When Cu2CdIn2Se5 (010) (Cm) (6.2 Å thick layer) is calculated with N12, the ionization potential is 4.4 eV.